crystal	symmetry	theory	result
Pd6SnSbTe	I4mm	r²SCAN	Pd 4d orbital occupancy per atom 9.3; centroid of the occupied Pd 4d PDOS (EF = 0) -3.10 eV; Sn 5s orbital occupancy per atom 1.4; centroid of the occupied Sn 5s PDOS (EF = 0) -7.99 eV; Sn 5p orbital occupancy per atom 2.5; centroid of the occupied Sn 5p PDOS (EF = 0) -4.33 eV
LaRh6P4	P-6m2, no. 187	r²SCAN	P 3p orbital occupancy per atom 3.4; centroid of the occupied P 3p PDOS (EF = 0) -5.40 eV